Calculated properties

La4 O1 [Pm3̄m, cubic], -0.8% (110) biaxial strain by DFT-PBEsol (remark: without LO-TO splitting) => highest phonon wavenumber at q = 0 (without LO–TO splitting) 299 1/cm
Li3GaP2O8 [C2/m] by DFT (r2SCAN) (remark: without LO-TO splitting) => highest phonon wavenumber at q = 0 (without LO–TO splitting) 1194 1/cm